Calculated properties

We ran SCAN+rVV10 on ZnY4Se3 [I4/mmm] and found that its DOS within ~0.4 eV of E_F is 0.450 states/eV per atom.

We ran r2SCAN on SnZrHf [P4/nmm] and found that its DOS within ~0.4 eV of E_F is 0.744 states/eV per atom.